DFT results

With SevenNet-0 (machine-learned potential), we obtain for Ti2In [P63/mmc, #194] an E_form of -0.2 eV per atom.
Calculations on Cd2Ta2O7 [Fd-3m] with MACE-MPA-0+D3(BJ) (machine-learned potential) yield an E_form of -2.4 eV per atom.
Calculations on LaPdZn2Si [Imm2, #44] with DFT (r2SCAN) yield an E_form of -0.7 eV per atom.
With TM, we obtain for a sheet of ZrSnSe4 [Pmn21] (1 layer) (remark: doubtful: it includes the strain energy of another functional's geometry) an E_form of -0.8 eV per atom.
Calculations on PdGeBi [C2/m] with hybrid DFT (HSE06) (remark: doubtful: it includes the strain energy of another functional's geometry) yield an E_form of -0.3 eV per atom.
With r2SCAN+D3(BJ), we obtain for Sb6S4Te5 [C2/m, #12] an E_form of -0.2 eV per atom.
With MACE-MPA-0 (machine-learned potential), we obtain for Cu2AgInP2O8 [C2/m, #12] an E_form of -1.6 eV per atom.
With hybrid DFT (HSE06), we obtain for Ti4CrAlN2 [P-6m2, #187] (remark: doubtful: it includes the strain energy of another functional's geometry) an E_form of -1.1 eV per atom.
With hybrid DFT (HSE06), we obtain for Ni7Al [I4/mmm, #139] (remark: doubtful: it includes the strain energy of another functional's geometry) an E_form of -0.3 eV per atom.
With optB88-vdW, we obtain for Ta3NbNi4Pt4 [Pmm2, #25] (remark: doubtful: it includes the strain energy of another functional's geometry) an E_form of -0.5 eV per atom.
Calculations on RbNaCuSb [P21/m, #11] with MACE-MPA-0 (machine-learned potential) yield an E_form of -0.3 eV per atom.
With DFT (r2SCAN), we obtain for YCoSb2 [P4/nmm] an E_form of -0.7 eV per atom.
Calculations on Pt2Co4NiAl7 [Pm, #6] with TPSS (remark: doubtful: it includes the strain energy of another functional's geometry) yield an E_form of -0.7 eV per atom.
Calculations on Fe5Al6 [Immm] with DFT (r2SCAN) (remark: doubtful: it includes the strain energy of another functional's geometry) yield an E_form of -0.2 eV per atom.
Calculations on Sc2RhPd [P4/mmm, #123] with DFT (r2SCAN) yield an E_form of -1.0 eV per atom.
Calculations on TeAsCl [P63mc] with DFT (LDA) (remark: doubtful: it includes the strain energy of another functional's geometry) yield an E_form of -0.4 eV per atom.
With rVV10, we obtain for an isolated sheet of SnSe [P21/m, #11] (1 monolayer) an E_form of -0.3 eV per atom.
With optB88-vdW, we obtain for HfOsAs [P-62m, #189] (remark: doubtful: it includes the strain energy of another functional's geometry) an E_form of -0.5 eV per atom.
Calculations on CaPdO3 [P6322] with SevenNet-0 (machine-learned potential) yield an E_form of -1.5 eV per atom.
With DFT (r2SCAN), we obtain for BeAg2SiTe2Se2 [C2, #5] an E_form of -0.3 eV per atom.
With DFT (r2SCAN), we obtain for CuAgIn4Sb2Se4 [C222, #21] an E_form of -0.4 eV per atom.
With DFT (LDA), we obtain for TiZr2TaSe8 [P2/m, #10] (remark: doubtful: it includes the strain energy of another functional's geometry) an E_form of -1.1 eV per atom.
Calculations on α-GaBr2 [Pnna, #52] with DFT (PBEsol) yield an E_form of -0.9 eV per atom.
Calculations on Ti4Ru2Ir [P-1, #2] with DFT (PBEsol) yield an E_form of -0.7 eV per atom.